With DFT (LDA), we obtain for a 2D sheet of Bi₃SbS₂Te₄ [Pm, monoclinic] (1 layer) a calculated minimum direct band gap of 0.939 eV.

Calculations on the (010) surface plane of Ga₃Al₂N₂P₃ [Cm, monoclinic] (7.1 Å film) with DFT (r2SCAN) yield a calculated minimum direct band gap of 2.083 eV.

Calculations on a (110)-oriented film of FrTlCl₃ (about 8 Å thick, with Br for the outermost Cl) with HSEsol yield a calculated minimum direct band gap of 2.640 eV.

Calculations on the (010) surface plane of HgZn₂S₃ [Fdd2, orthorhombic] (17.6 Å film) with PBEsol+D3(BJ) yield a calculated minimum direct band gap of 1.292 eV.